DFT results

formula; method; work of separation [J/m²]; shortest distance across [Å]; contact potential [eV]
Fm-3m Ag(111) on Pmmn Cu3Ge(100), fit 2; r2SCAN+rVV10; 2.17; 2.54; -0.431